DFT results

Hf4ThN6 (Cmcm, #63) was studied in r2SCAN+rVV10, where its variation of reflectance R with polarisation at 633 nm equals 22 points.